Computed values

* Mg₃HfPd₄ in P4/mmm, tetragonal, (110) slab, 6.9 Å thick layer: DFT-PBEsol density of states N(E) averaged over approximately EF ± 0.2 eV 0.493 states/eV per atom
* Mo₂As₃ in C2/m, monoclinic: DFT-HSE06 calculated band gap 0.00 eV
* ordered Mg₀.₃₇₅Cd₀.₁₂₅Zn₀.₅S in Cm, monoclinic: DFT-HSE06 calculated largest Eg near the Fermi energy 3.345 eV, calculated HOMO-LUMO energy gap ΔEHL 3.345 eV
* CsRb₂Cr₃Se₆ in Cm, monoclinic: PBEsol+U (remark: doubtful) effective mass of electrons 0.38 m0
* Pt₂Ni₃ in I4/mmm, tetragonal, (101) slab, 7.9 Å thick layer: DFT-PBEsol net magnetic moment μ 0.54 Bohr magnetons per atom
* TaMnTe₂, nanosheet: DFT-HSE06 density of states N(E) averaged over approximately EF ± 0.4 eV 0.261 states/eV per atom, spin polarization near EF -14.20 %, maximum local spin moment 3.148 Bohr magnetons
* CaLa₂In₉ in P4/mmm, tetragonal, neutral In vacancy defect (VIn) (site 4 of 4), 24 atoms per supercell, pure elements as reference: DFT (LDA) (remark: doubtful: it includes the strain energy of another functional's geometry) energy of formation 1.30 eV
* PbSn₃Se₄ in Cmmm, orthorhombic: PET-OMAD-S (machine-learned potential) Voigt–Reuss–Hill shear modulus 22.37 GPa, polycrystalline Young's modulus (Hill) 58.18 GPa, isotropic Poisson ratio (VRH) 0.300, longitudinal sound velocity vl (polycrystalline) 3.394 km s⁻¹, polycrystalline shear wave velocity 1.813 km s⁻¹, Debye temperature derived from elastic moduli 201.5 K